Simulation summary

Formula  Space group  Case  Method  Remark  Magnetic moment [Bohr magnetons per atom]
RbCrS2  R3m  -2% biaxial strain in the (10-10) plane  DFT-r2SCAN  -  0.75
MgV2Br6  C2/m  on the lattice of MgV2Cl6  HSE06+D3(BJ)  -  0.67
VTe2  P-3m1  -  DFT-HSE06  -  0.52
VCo3Al2  P4/mmm  -  TASK  -  0.38
MnIrCo4  F-43m  -  DFT-PBEsol  -  1.84
AuRh  P-6m2  -  r²SCAN+rVV10  -  0.52
Cs2RuClBr5  I4mm  -  mBEEF  -  0.22
CrCu5  Cmmm  -  HSEsol  not the ground state  0.73
MnFeO2  P4/mmm  -  vdW-DF-cx  -  1.69
Sr2LaRu3O9  P-3m1  -  SOGGA  -  0.27
Co3PtN  Pm-3m  -  DFT (LDA)  -  1.02
YFeB  P4/nmm  -  DFT (LDA)  doubtful: the result may owe much to the strain of another method's geometry  0.39
D019 WCo3  P63/mmc  +3% biaxial strain in the (10-10) plane  r²SCAN+rVV10  -  0.50
Ba2LaRuO6  R-3  -0.75% biaxial strain in the (0001) plane  HLE17  not the ground state  0.30
Sc3FeO  Pm-3m  -1.5% biaxial strain in the (111) plane, other dimensions held  r²SCAN+rVV10  -  0.23
MgMn2Hg2Te5  Imm2  -  r²SCAN+rVV10  not the ground state  1.00